First-principles data

| crystal | case | method | remark | result |
|---|---|---|---|---|
| amorphous Si3N4 surface with 4.3 NH2 nm⁻² and 4.3 NH nm⁻² | reaction N-H* + LaCp3 → N-La(C5H5)2* + CpH (LaCp3 = tris(cyclopentadienyl)lanthanum), 10 Pa gas pressure, 1.16 nm² cell | transition-state theory on ωB97M-V//r2SCAN+rVV10 | r2SCAN+rVV10 missed its lab check on sticking probabilities; crowded by its periodic images; its edge-sharing tetrahedra may be unusually reactive; one patch of a glass that a learned potential made; the slab has a lower form | Arrhenius activation energy of the reaction from the adsorbed state (250 °C) 1.06 eV; log10 of the rate constant of the reaction from the adsorbed state in s⁻¹ (250 °C) 3.1; log10 of the reverse rate constant in s⁻¹ (250 °C) 8.1; log10 of the reaction probability per collision (250 °C) -0.7 |
| bare Co(0001) surface | reaction Ru(EtCp)2 → C14H17Ru* + H* (by C-H scission; Ru(EtCp)2 = bis(ethylcyclopentadienyl)ruthenium) at a full inhibitor layer of acetylacetone (enol) (bound by Hacac → C5H7O2* + ½ H2; 2.7 per nm²), less one molecule per cell,, 10 Pa gas pressure, 1.47 nm² cell | transition-state theory on optB88-vdW//r2SCAN+rVV10 | not checked against measurements; an unconfirmed saddle; the inhibitors move aside, over an unknown barrier; with estimated vibrations | Arrhenius activation energy of the reaction from the adsorbed state (250 °C) 0.61 eV; log10 of the rate constant of the reaction from the adsorbed state in s⁻¹ (250 °C) 7.2; log10 of the reverse rate constant in s⁻¹ (250 °C) 8.7; log10 of the reaction probability per collision (250 °C) -1.1 |
| bare W(110) | reaction AlCl3 → AlCl2* + Cl* at a full inhibitor layer of (dimethylamino)trimethylsilane (bound by SiMe3(NMe2) → SiC5H14N* + ½ H2; 2.0 per nm²), less one molecule per cell,, 1.48 nm² cell, gas at 10 Pa | transition-state theory on rev-vdW-DF2//r2SCAN+rVV10 | not checked against measurements; with estimated vibrations | Arrhenius activation energy of the reaction from the adsorbed state (250 °C) 0.12 eV; log10 of the rate constant of the reaction from the adsorbed state in s⁻¹ (250 °C) 11.9; log10 of the reverse rate constant in s⁻¹ (250 °C) 12.2; log10 of the forward rate per site in s⁻¹, ignoring the reverse reaction (250 °C) 4.3 |
| non-crystalline Al2O3 with 7.2 surface OH groups per square nanometer | reaction O-H* + WF6 → O-WF5* + HF at a full inhibitor layer of bis(dimethylamino)dimethylsilane (bound by SiMe2(NMe2)2 + H* → SiC4H12N* + C2H7N; 1.8 per nm²), less one molecule per cell,, 10 Pa gas pressure, 1.11 nm² cell | transition-state theory on r2SCAN+rVV10 | not checked against measurements; one patch of a glass that a learned potential made; the slab has a lower form; with estimated vibrations | Arrhenius activation energy of the reaction from the adsorbed state (400 °C) 0.76 eV; log10 of the prefactor of the reaction from the adsorbed state in s⁻¹ (400 °C) 13.3; log10 of the rate constant of the reaction from the adsorbed state in s⁻¹ (400 °C) 7.6; log10 of the reaction probability per collision (400 °C) -2.4 |
| non-crystalline HfO2 with 6.7 surface OH groups per square nanometer | reaction O-H* + Hf(OtBu)4 → O-Hf(OtBu)3* + tBuOH (Hf(OtBu)4 = tetrakis(tert-butoxo)hafnium) at a full inhibitor layer of bis(dimethylamino)dimethylsilane (bound by SiMe2(NMe2)2 + H* → SiC4H12N* + C2H7N; 1.7 per nm²), less one molecule per cell,, 10 Pa gas pressure, 1.19 nm² cell | transition-state theory on r2SCAN+rVV10 | not checked against measurements; crowded by its periodic images; one patch of a glass that a learned potential made; with estimated vibrations | Arrhenius activation energy of the reaction from the adsorbed state (250 °C) 0.25 eV; log10 of the prefactor of the reaction from the adsorbed state in s⁻¹ (250 °C) 9.5; log10 of the rate constant of the reaction from the adsorbed state in s⁻¹ (250 °C) 7.0 |
| bare Mo(110) surface | reaction [C4H4N]* + Mo(CO)6 → [C4H4N]Mo(CO)5* + CO at a full inhibitor layer of pyrrole (bound by pyrrole → C4H4N* + ½ H2; 4.6 per nm²), 10 Pa gas pressure, 1.54 nm² cell | transition-state theory on optB88-vdW//r2SCAN+rVV10 | not checked against measurements; with estimated vibrations | Arrhenius activation energy of the reaction from the adsorbed state (250 °C) 0.86 eV; log10 of the rate constant of the reaction from the adsorbed state in s⁻¹ (250 °C) 0.6; log10 of the reverse rate constant in s⁻¹ (250 °C) 8.1; log10 of the reaction probability per collision (250 °C) -10.1 |
| bare Ru(0001) surface | reaction Si(nPr)(OMe)3 → C6H15O3Si* + H* (by C-H scission; Si(nPr)(OMe)3 = trimethoxy(propyl)silane), 10 Pa gas pressure, 1.01 nm² cell | transition-state theory on r2SCAN+rVV10 | this method missed its lab check on sticking probabilities; with estimated vibrations | Arrhenius activation energy of the reaction from the adsorbed state (250 °C) 0.33 eV; log10 of the prefactor of the reaction from the adsorbed state in s⁻¹ (250 °C) 11.0; log10 of the rate constant of the reaction from the adsorbed state in s⁻¹ (250 °C) 7.8; log10 of the reverse rate constant in s⁻¹ (250 °C) 3.2; log10 of the reaction probability per collision (250 °C) 0.0 |
| SiOCH model surface of methylated a-SiO2 (2.8 Si-CH3/nm², 1.4 OH/nm²) | reaction MeSH → SMe* + H* (by S-H scission, opening one of the surface's Si-O bonds; MeSH = methanethiol), 10 Pa gas pressure, 1.45 nm² cell | transition-state theory on r2SCAN+rVV10 | this method missed its lab check on sticking probabilities; one patch of a glass that a learned potential made; the slab may have a lower form | Arrhenius activation energy of the reaction from the adsorbed state (250 °C) 1.37 eV; log10 of the prefactor of the reaction from the adsorbed state in s⁻¹ (250 °C) 11.4; log10 of the rate constant of the reaction from the adsorbed state in s⁻¹ (250 °C) -1.8; log10 of the reverse rate constant in s⁻¹ (250 °C) 3.0; log10 of the forward rate per site in s⁻¹, ignoring the reverse reaction (250 °C) -8.6 |
| clean (100)-oriented TiN surface | reaction WF6 → WF6* (between the inhibitors) at a full inhibitor layer of butanethiol (bound by BuSH → C4H9S* + ½ H2; 5.6 per nm²), less one molecule per cell,, 10 Pa gas pressure, 1.78 nm² cell | transition-state theory on optB88-vdW//r2SCAN+rVV10 | not checked against measurements; from a constrained structure, not a true saddle; the inhibitors move aside, over an unknown barrier; the reference layer relaxed to a lower form; the top may be a constrained point on the way into the layer; with estimated vibrations | Arrhenius activation energy of the reaction from the adsorbed state (400 °C) 0.24 eV; log10 of the rate constant of the reaction from the adsorbed state in s⁻¹ (400 °C) 10.4; log10 of the reverse rate constant in s⁻¹ (400 °C) 5.7; log10 of the forward rate per site in s⁻¹, ignoring the reverse reaction (400 °C) 3.0 |
| dimerized Si(100)-(2×1) surface saturated with one H atom per dimer atom | reaction Si-H* + MoOF4 → Si-F* + MoHOF3, 10 Pa gas pressure, 1.18 nm² cell | transition-state theory on rev-vdW-DF2//r2SCAN+rVV10 | this method missed its lab check on sticking probabilities; an electron probably moves on adsorption | Arrhenius activation energy of the reaction from the adsorbed state (250 °C) 0.80 eV; log10 of the rate constant of the reaction from the adsorbed state in s⁻¹ (250 °C) 4.9 |
| hydroxylated m-ZrO2(-111) slab carrying 4.5 bridging OH per nm² | reaction O-H* + HfCl4 → O-HfCl3* + HCl at a full inhibitor layer of acetylacetone (enol) (bound by Hacac + OH* → C5H7O2* + H2O; 3.0 per nm²), less one molecule per cell,, 10 Pa gas pressure, 1.33 nm² cell | transition-state theory on rev-vdW-DF2//r2SCAN+rVV10 | not checked against measurements; a lower path may exist; from a constrained structure, not a true saddle; the reference layer relaxed to a lower form; the top may be a constrained point on the way into the layer; with estimated vibrations | Arrhenius activation energy of the reaction from the adsorbed state (250 °C) 0.71 eV; log10 of the rate constant of the reaction from the adsorbed state in s⁻¹ (250 °C) 6.6; log10 of the reaction probability per collision (250 °C) 0.0 |
| non-crystalline TiO2 with 4.1 surface OH groups per square nanometer | reaction O-H* + HfCl4 → O-HfCl3* + HCl at a full inhibitor layer of 3-hexyne (bound by hexyne + H* → C6H11*; 2.7 per nm²), less one molecule per cell,, 10 Pa gas pressure, 1.46 nm² cell | transition-state theory on rev-vdW-DF2//r2SCAN+rVV10 | not checked against measurements; an unconfirmed saddle; one patch of a glass that a learned potential made; with estimated vibrations | Arrhenius activation energy of the reaction from the adsorbed state (250 °C) 0.84 eV; log10 of the rate constant of the reaction from the adsorbed state in s⁻¹ (250 °C) 5.1; log10 of the reaction probability per collision (250 °C) 0.0 |